When the reaction Al(CH3CN)* + 3 F* → Al vacancy + AlF3(CH3CN)(g) at a top Al atom (originally bonded to 5 F) on α-AlF3(01-12), 5c site (1.92 nm² cell) is calculated with RPBE//r2SCAN+rVV10 (remark: not checked against measurements), the energy to desorb the etch product is 3.24 eV.